[DFT-r2SCAN] In2Li2SSe4Zn (Cm, no. 8): bulk modulus = 41 GPa
[PET-OMAD-S (machine-learned potential)] defect chalcopyrite Al2CdTe4: bulk modulus = 29 GPa
[DFT-PBEsol] Al2As2GaSb (Cm, no. 8): bulk modulus = 64 GPa
[DFT-PBEsol] Mg6CdO7 (R-3m): bulk modulus = 157 GPa